Crystal & Symmetry & Functional & net magnetic moment μ [Bohr magnetons per atom] \\
\hline
2H-MoS2 & P63/mmc, no. 194 & vdW-DF-cx & 0.00 \\